Calculated properties

## Sr₂BiTaO₆ in R3
DFT-PBE results
magnetization M: 0.00 μB/atom

## Rb₅GdO₄ in P2₁/m
DFT-r2SCAN results
remark: the magnetic order is undecided
magnetization M: 0.70 μB/atom

## half-Heusler ZrCoSb in F4̄3m
DFT-r2SCAN results
magnetization M: 0.00 μB/atom

## BaThS3 in Pnma
r2SCAN+rVV10 results
magnetization M: 0.00 μB/atom

## ThSiTe in P4/nmm
r2SCAN+D4 results
magnetization M: 0.00 μB/atom

## Th₄C₃N in Pm3̄m
DFT-r2SCAN results
magnetization M: 0.00 μB/atom

## Li2EuS2 in P-3m1
DFT-r2SCAN results
remark: the magnetic order is undecided
magnetization M: 1.40 μB/atom

## matlockite-type strontium fluorobromide in P4/nmm
r2SCAN+rVV10 results
magnetization M: 0.00 μB/atom

## Cu₂Al₃Ge in R3m
DFT-r2SCAN results
magnetization M: 0.00 μB/atom

## Ho2ScNi2 in P4/mbm
DFT-r2SCAN results
remark: 4f moments left out
magnetization M: 0.00 μB/atom

## Al2TeSe2 in Cc
HSE06+D3 results
magnetization M: 0.00 μB/atom

## CaNi in R3̄m
DFT-r2SCAN results
magnetization M: 0.00 μB/atom